Formula, Space group, Theory, Average volume per atom [Å3/atom]
In4PSb3, Cm, PBEsol, 32.1
TmCo2C, P6222, PBE, 12.3